GaAs, O-Mg pair (O_As–Mg_Ga), charge state -2, Cs symmetry
functional: PBEsol at r2SCAN's lattice
mean O–Ga distance over 2 neighbors of the defect O atom in a 64-site cell with one k-point: 1.924 Å
length of the Mg–O bond at the defect center in a supercell of 64 lattice sites with single-k-point sampling: 2.009 Å

RuAl (Pm-3m), randomly placed P atoms on Al sites, 6.1 per 100 lattice sites, or 12% of the Al sites
functional: r2SCAN on PBEsol geometries
electronic density of states at the Fermi energy, N(EF): 0.67 states/(eV atom)